Simulation summary

We ran optB88-vdW on C11H20N2O3 [P1] and found that its computed energy band gap is 4.9 eV.
We ran r2SCAN+D3(BJ) on HfZr2S5Te [P1] (44% unlike-species pairs, P1 ordering) and found that its mean atomic volume is 24 Å³/atom.
When AlB2N3 [P63mc] is calculated with HSE06 hybrid DFT, the computed smallest valence-to-conduction band gap at the same k-point is 6.645 eV and the median photon energy of the optical transitions is 12.10 eV.
When aluminum monoxide [Imm2] (-3% isotropic strain within the (010) plane) is calculated with LAK, the computed energy band gap is 2.6 eV.
We ran HSE06 hybrid DFT on NaBaVF6 [P312] (-0.5% isotropic strain within the (0001) plane) and found that its computed energy band gap is 3.7 eV.
We ran DFT (PBEsol) on PtMnO2 [R-3m] (remark: doubtful) and found that its min. optical phonon freq. at Γ (imag. as negative) is 151.6 1/cm.
We ran r2SCAN+rVV10 on tungsten disulfide [P-6m2] (under 3 GPa) and found that its conduction-band effective mass is 0.56 m_0.
When VWO5 [Cm] is calculated with DFT (PBEsol), the magnetic moment is 0.1 μB/atom.
We ran DFT-LDA on FeRh3Al2 [P4/mmm] ((001) biaxial strain, ε∥ = -2.4%, ε⊥ = 0) and found that its computed energy band gap is 0.0 eV.
We ran PET-OMat-S (machine-learned potential) on Cu2TlBSe4 [Ama2] and found that its mean atomic volume is 22 Å³/atom.
When RbY2TlSe4 [P-6m2] (-1% isotropic strain within the (11-20) plane) is calculated with HSE06 hybrid DFT, the strain component in the direction normal to (11-20) is 0.674 %.
We ran SCAN+rVV10 on YScRh2Te2 [P-4m2] and found that its formation energy from the elements is -1.2 eV atom⁻¹.